First-principles data

compound; space group; system; functional; remark; result
Mo; Im-3m, no. 229; pure shear stress on the (110) plane in the [1-10] direction; RPBE; -; "Cauchy shear stress at 17.5% shear strain 16.7 GPa; Cauchy shear stress at 18.4% shear strain 16.2 GPa; Cauchy shear stress at 19.2% shear strain 15.4 GPa; Cauchy shear stress at 21% shear strain 13.6 GPa"
AlN; P63mc, no. 186; ordered alloy formed by replacing 1 out of every 8 Al atoms with C, wurtzite-type, uncharged Al7CN8 cell in space group P3m1, under pure shear stress along [-12-10] on (10-10), remaining stresses relaxed; r2SCAN; run without spin, though a magnetic state lies lower at the highest stress; "Cauchy shear stress at 1.4% shear strain 1.70 GPa; Cauchy shear stress at 3.5% shear strain 4.23 GPa; Cauchy shear stress at 7% shear strain 8.29 GPa; Cauchy shear stress at 10.5% shear strain 12.1 GPa; Cauchy shear stress at 14% shear strain 15.3 GPa; Cauchy shear stress at 17.5% shear strain 17.9 GPa"
Si3N4; P63/m; β-Si3N4-type structure, in shear on (11-20) along [0001], other stresses relaxed; PBEsol; -; "Cauchy shear stress at 21% shear strain 17.3 GPa; Cauchy shear stress at 24.5% shear strain 19.1 GPa; Cauchy shear stress at 26.2% shear strain 19.5 GPa; Cauchy shear stress at 27.1% shear strain 19.1 GPa"
Si; Fd-3m, no. 227; ordered alloy formed by replacing 1 out of every 16 Si atoms with Sb, F-43m Si15Sb cell, zero net charge, (111)[11-2] shear deformation with all other strains free to relax; RPBE; -; "Cauchy shear stress at 42% shear strain 6.46 GPa; Cauchy shear stress at 45.5% shear strain 6.17 GPa"
GaN; P63mc, no. 186; ordered alloy formed by replacing 1 out of every 8 Ga atoms with Cd, wurtzite-type, uncharged Ga7CdN8 cell in space group P3m1, under pure shear stress along [-12-10] on (10-10), remaining stresses relaxed; r2SCAN; run without spin, though a magnetic state lies lower at the highest stress; "Cauchy shear stress at 21% shear strain 14.7 GPa; Cauchy shear stress at 24.5% shear strain 15.6 GPa; Cauchy shear stress at 28% shear strain 15.2 GPa"
SiC; F-43m; in shear on (111) along [11-2], other stresses relaxed; PBEsol; -; "Cauchy shear stress at 42% shear strain 26.3 GPa; Cauchy shear stress at 45.5% shear strain 26.1 GPa; Cauchy shear stress at 49% shear strain 24.7 GPa"
Rh; Fm-3m, no. 225; pure shear stress on the (110) plane in the [001] direction; PBEsol; -; "Cauchy shear stress at 1.4% shear strain 3.00 GPa; Cauchy shear stress at 3.5% shear strain 7.42 GPa; Cauchy shear stress at 7% shear strain 14.5 GPa; Cauchy shear stress at 10.5% shear strain 20.8 GPa"
Au; Fm-3m, no. 225; pure shear stress on the (001) plane in the [100] direction; PBEsol; so low a stress is rough, and there may be a later peak; "Cauchy shear stress at 1.4% shear strain 0.46 GPa; Cauchy shear stress at 3.5% shear strain 1.07 GPa; Cauchy shear stress at 5.2% shear strain 1.32 GPa; Cauchy shear stress at 6.1% shear strain 1.38 GPa; Cauchy shear stress at 7% shear strain 1.35 GPa; Cauchy shear stress at 7.9% shear strain 1.33 GPa"
TiN; Fm-3m; under a constant hydrostatic pressure of 8 GPa, in shear on (110) along [1-10], other stresses relaxed, stress and strain counted from the hydrostatic state; RPBE; past the first instability in r2SCAN; "Cauchy shear stress at 14% shear strain 27.8 GPa; Cauchy shear stress at 17.5% shear strain 30.3 GPa; Cauchy shear stress at 21% shear strain 30.9 GPa; Cauchy shear stress at 24.5% shear strain 30.5 GPa; Cauchy shear stress at 28% shear strain 29.2 GPa"
AlRu; Pm-3m, no. 221; pure shear stress on the (110) plane in the [1-10] direction; PBEsol; -; "Cauchy shear stress at 21% shear strain 17.3 GPa; Cauchy shear stress at 22.3% shear strain 17.8 GPa; Cauchy shear stress at 23.4% shear strain 17.6 GPa; Cauchy shear stress at 24.5% shear strain 16.9 GPa"
BN; F-43m; in shear on (111) along [1-10], other stresses relaxed; r2SCAN; -; "Cauchy shear stress at 21% shear strain 63.8 GPa; Cauchy shear stress at 24.5% shear strain 70.2 GPa; Cauchy shear stress at 28% shear strain 74.9 GPa; Cauchy shear stress at 28.9% shear strain 75.5 GPa; Cauchy shear stress at 29.3% shear strain 75.3 GPa"
AsGa; F-43m, no. 216; ordered alloy formed by replacing 1 out of every 8 As atoms with Sb, F-43m Ga8As7Sb cell, zero net charge, (111)[11-2] shear deformation with all other strains free to relax; PBEsol; -; "Cauchy shear stress at 1.4% shear strain 0.46 GPa; Cauchy shear stress at 3.5% shear strain 1.10 GPa; Cauchy shear stress at 7% shear strain 2.07 GPa; Cauchy shear stress at 10.5% shear strain 2.90 GPa; Cauchy shear stress at 14% shear strain 3.56 GPa; Cauchy shear stress at 17.5% shear strain 4.06 GPa"
Cu; Fm-3m, no. 225; pure shear stress on the (110) plane in the [001] direction; PBEsol; -; "Cauchy shear stress at 1.4% shear strain 1.30 GPa; Cauchy shear stress at 3.5% shear strain 3.24 GPa; Cauchy shear stress at 7% shear strain 6.37 GPa; Cauchy shear stress at 10.5% shear strain 9.24 GPa; Cauchy shear stress at 14% shear strain 11.8 GPa; Cauchy shear stress at 17.5% shear strain 14.0 GPa"
NTa; P-6m2, no. 187; WC prototype, fully relaxed shear in the (10-10)[0001] slip system; PBEsol; -; "Cauchy shear stress at 15% shear strain 27.1 GPa; Cauchy shear stress at 17.5% shear strain 26.1 GPa"
Ti; P63/mmc, no. 194; pure shear stress on the (0001) plane in the [2-1-10] direction; RPBE; "in r2SCAN the structure is unstable, or nearly so, even before it's strained; sensitive to the electronic smearing"; "Cauchy shear stress at 19.2% shear strain 5.37 GPa; Cauchy shear stress at 21% shear strain 5.14 GPa"
Ge; Fd-3m, no. 227; ordered alloy formed by replacing 1 out of every 2 Ge atoms with Si, F-43m GeSi cell, zero net charge, (111)[11-2] shear deformation with all other strains free to relax; PBEsol; -; Cauchy shear stress at 35% shear strain 5.42 GPa
Al; Fm-3m; in shear on (111) along [11-2], other stresses relaxed; RPBE; -; "Cauchy shear stress at 1.4% shear strain 0.37 GPa; Cauchy shear stress at 3.5% shear strain 0.90 GPa; Cauchy shear stress at 7% shear strain 1.75 GPa; Cauchy shear stress at 10.5% shear strain 2.34 GPa; Cauchy shear stress at 14% shear strain 2.75 GPa"
Nb; Im-3m, no. 229; pure shear stress on the (001) plane in the [100] direction; r2SCAN; -; "Cauchy shear stress at 1.4% shear strain 0.15 GPa; Cauchy shear stress at 3.5% shear strain 0.34 GPa"
O2Zr; P42/nmc, no. 137; tetragonal structure, in shear on (010) along [001], other stresses relaxed; PBEsol; -; "Cauchy shear stress at 5.7% shear strain 1.02 GPa; Cauchy shear stress at 6.1% shear strain 0.97 GPa; Cauchy shear stress at 7% shear strain 0.86 GPa"
La2O3; P-3m1, no. 164; A-type structure, in shear on (11-20) along [0001], other stresses relaxed; RPBE; the indices depend on the axes' setting, which may be turned 180° about c from the usual one; "Cauchy shear stress at 42% shear strain 5.79 GPa; Cauchy shear stress at 45.5% shear strain 5.91 GPa; Cauchy shear stress at 46.4% shear strain 5.90 GPa"
InP; F-43m, no. 216; pure shear stress on the (001) plane in the [100] direction; r2SCAN; -; "Cauchy shear stress at 1.4% shear strain 0.64 GPa; Cauchy shear stress at 3.5% shear strain 1.60 GPa; Cauchy shear stress at 7% shear strain 3.20 GPa; Cauchy shear stress at 10.5% shear strain 4.77 GPa; Cauchy shear stress at 14% shear strain 6.31 GPa; Cauchy shear stress at 17.5% shear strain 7.78 GPa"
Ag; Fm-3m, no. 225; pure shear stress on the (110) plane in the [1-10] direction; PBEsol; -; "Cauchy shear stress at 17.5% shear strain 1.60 GPa; Cauchy shear stress at 21% shear strain 1.38 GPa"
OZn; P63mc, no. 186; wurtzite, (11-22)[-1-123] shear, all other stress components relaxed; r2SCAN; -; "Cauchy shear stress at 1.4% shear strain 0.67 GPa; Cauchy shear stress at 3.5% shear strain 1.62 GPa; Cauchy shear stress at 7% shear strain 3.22 GPa; Cauchy shear stress at 10.5% shear strain 4.65 GPa; Cauchy shear stress at 14% shear strain 5.87 GPa; Cauchy shear stress at 17.5% shear strain 6.87 GPa"
CoSi2; Fm-3m, no. 225; fluorite-type structure, under a constant hydrostatic pressure of 8 GPa, in shear on (001) along [110], other stresses relaxed, stress and strain counted from the hydrostatic state; RPBE; -; "Cauchy shear stress at 1.4% shear strain 1.30 GPa; Cauchy shear stress at 3.5% shear strain 3.24 GPa; Cauchy shear stress at 7% shear strain 6.19 GPa; Cauchy shear stress at 10.5% shear strain 8.40 GPa"